Simulation summary

compound & system & theory & remark & Arrhenius activation energy for desorption of the gaseous product at 250 °C [eV] & log10 of the prefactor of desorption of the gaseous product in s⁻¹ at 250 °C & log10 of the first-order rate constant for desorption of the gaseous product in s⁻¹ at 250 °C \\
\hline
methylated amorphous SiO2 (a model of SiOCH), with 2.8 Si-CH3 and 1.4 OH per nm² & reaction OH* + AcOH → OAc* + H2O (AcOH = acetic acid), 1.45 nm² cell, gas at 10 Pa & transition-state theory on r2SCAN+rVV10 & not checked against measurements; a lower, reacted state exists; one patch of a glass that a learned potential made; the slab may have a lower form & 0.28 & 15.1 & 12.3 \\